Compound	Symmetry	Case	Functional	Remark	²⁷Al Fermi contact coupling A_iso [MHz]	²⁷Al anisotropic hyperfine constant b (A∥ = a + 2b) [MHz]
AlN (aluminum nitride)	-	complex of Hf incorporated on the Al sublattice and Ti incorporated on the Al sublattice (Hf_Al–Ti_Al), charge 0, spin 1, about C1 symmetry, nucleus: Al with 4 N at 1.82 to 1.90 Å, 3.23 Å from the atom with the most spin	r2SCAN on HSE06 geometries	the isotropic part lacks core polarization	25.4	1.45
α-Al2O3	R-3c	La on Al's site next to Y on Al's site, charge -1, spin 1/2, about C1 symmetry, nucleus: Al with 6 O at 1.78 to 2.06 Å, 4.89 Å from the atom with the most spin	DD-PBE0 on HSE06 geometries	the isotropic part lacks core polarization	43.5	1.74